Calculated properties

* Hg2(OH)F3·H2O [P2_1/m]: r2SCAN+rVV10 (remark: with spin-orbit coupling) energy above competing phases 41 meV/atom